Compound  System  Method  Remark  Co 2p3/2 binding energy shift relative to the substrate peak [eV]
clean Co(0001)  surface Co atom (bonded to 9 Co, and to Cl of the adsorbate; level with the adsorbate-free surface's top heavy atom; one of 2 alike) beside reacted ClF3 (split into Cl (on Co) and 3 × F (on Co)), surface coverage 1.19 nm⁻²  RPBE ΔSCF on r²SCAN+rVV10 geometries  its lab check passed, but had no case like this; other products may be lower; about the mean of a spin-split line  -0.26